DFT results

Task: estimate the HSE06 result for carbon on oxygen's site with extra fluorine near the interface of amorphous SiO2 on amorphous InGaZnO4, model 2 (distance from interface 1 into the amorphous InGaZnO4: 2.0 Å) (remark: one site in one model; includes a wider rearrangement of the stack; an unsure charge correction; not checked against measurements).
Answer: ΔE of the passivation reaction with F2 molecules as reference, EF = midgap of a-InGaZnO4 (ΔE < 0 exothermic) -1.59 eV and ΔE of the reaction defect + HF → passivated defect + 1/2 H2 at EF = midgap of amorphous InGaZnO4 (ΔE < 0 exothermic) 1.31 eV